{"compound": "HfCuAl5", "space_group": "P4/mmm", "system": "neutral B interstitial, 28-atom cell", "method": "r²SCAN-L", "near-Fermi-level density of states (DOS, window half-width ≈ 0.4 eV) [states/eV per atom]": 0.403}
{"compound": "Zr3C2O", "space_group": "C2/m", "method": "GGA-PBEsol", "near-Fermi-level density of states (DOS, window half-width ≈ 0.4 eV) [states/eV per atom]": 0.267}
{"compound": "Ca-Mg-Zn compound CaMg2Zn9", "space_group": "C2/m", "method": "GGA-PBEsol", "remark": "doubtful: it relaxed to a cell whose proportions differ from the given one's by over 8%", "near-Fermi-level density of states (DOS, window half-width ≈ 0.4 eV) [states/eV per atom]": 0.291}
{"compound": "Sc2Pd3Sn2", "space_group": "R3m", "system": "neutral Pd vacancy (14-fold site), 28-atom cell", "method": "r²SCAN", "near-Fermi-level density of states (DOS, window half-width ≈ 0.4 eV) [states/eV per atom]": 0.554}
{"compound": "palladium gold telluride Pd2AuTe6", "space_group": "P-31m", "system": "neutral Pd-on-Te antisite defect (Pd_Te), 27-atom host supercell", "method": "GGA-PBEsol", "near-Fermi-level density of states (DOS, window half-width ≈ 0.4 eV) [states/eV per atom]": 0.487}
{"compound": "WIrRh2", "space_group": "Amm2", "method": "TM", "near-Fermi-level density of states (DOS, window half-width ≈ 0.4 eV) [states/eV per atom]": 0.672}
{"compound": "Mg-Mo-Pd compound Mg2MoPd9", "space_group": "P4/mmm", "system": "neutral missing Pd atom (V_Pd) (site 3 of 4), 48-atom host supercell", "method": "vdW-DF3-opt1", "near-Fermi-level density of states (DOS, window half-width ≈ 0.4 eV) [states/eV per atom]": 0.774}
{"compound": "hafnium telluride HfTe3", "space_group": "P2_1/m", "system": "Sn-on-Hf substitution (Sn_Hf), 8.33% Sn doping", "method": "HSE06", "near-Fermi-level density of states (DOS, window half-width ≈ 0.4 eV) [states/eV per atom]": 0.297}